Calculated properties

NbMoN<sub>2</sub> in R-3m | PET-OMat-S (machine-learned potential) (remark: without LO-TO splitting) | top zone-centre optical mode: 518 1/cm
beta-lithium antimonide | PBE (remark: without LO-TO splitting) | top zone-centre optical mode: 332 1/cm
TiNbN2 in Pmm2 | PBEsol (remark: without LO-TO splitting) | top zone-centre optical mode: 581 1/cm
ordered In<sub>0.5</sub>Ga<sub>0.25</sub>Al<sub>0.25</sub>Sb in Pmm2 | PET-MAD-S 1.6+D3(BJ) (machine-learned potential) (remark: without LO-TO splitting) | top zone-centre optical mode: 307 1/cm
HfC in P63mc, -1.5% biaxial strain in the (0001) plane | PBE (remark: without LO-TO splitting) | top zone-centre optical mode: 664 1/cm
Na3As-type sodium antimonide, lattice fixed to that of Na<sub>3</sub>Bi | PET-OMat-S (machine-learned potential) (remark: without LO-TO splitting) | top zone-centre optical mode: 176 1/cm
PtNiGe in Pmn2<sub>1</sub> | PET-OMat-S (machine-learned potential) (remark: without LO-TO splitting) | top zone-centre optical mode: 298 1/cm
RuCoNi<sub>2</sub>Si<sub>8</sub> in P4/mmm | PET-OMat-S (machine-learned potential) (remark: without LO-TO splitting) | top zone-centre optical mode: 409 1/cm